Simulation summary

Crystal  Space group  Method  ΔEf [eV atom⁻¹]
TiZrTa₂Ge₂  I4mm  r²SCAN-L  -0.52